DFT results

## CuTaO3 [R-3c]
HSE06 results
high-frequency dielectric constant: 5.89
minimum optical phonon frequency at q = 0: 48 cm^-1
highest zone-centre vibrational frequency including the LO shift: 893 cm^-1

## monoclinic MgAl<sub>6</sub>O<sub>10</sub> [#8]
HSE06, without spin-orbit coupling results
computed photodiode E<sub>g</sub>: 5.53 eV